DFT results

Task: estimate the r²SCAN result for interstitial Al in Al-La compound Al$_2$La [Fd$\bar{3}$m, cubic] (remark: this method missed its lab check on diffusion in compounds).
Answer: E$_{mig}$ 0.14 eV and Q (formation plus migration), stoichiometric crystal at 300 °C 3.00 eV

Q: What does r2SCAN on r2SCAN+rVV10 geometries give for a C atom (bonded to 2 O and C) of intact adsorbed tBuCOOH on HfO$_2$($\bar{1}$11) (monoclinic, hydroxylated, 2.3 terminal OH nm⁻² + 2.3 bridging OH nm⁻²) (adsorption density 0.76 nm⁻²) (remark: at best metastable, as a reacted form is lower)?
A: The ground-state Bader charge of C is 1.62 e.